tetragonal Al1 Ca1 Pt2 Sc1 (No. 119), neutral vacancy on the Al sublattice, 45-atom supercell by r²SCAN -> average nearest-neighbor outward relaxation at the defect site 0.031 Å, maximum change in position of a host atom 0.248 Å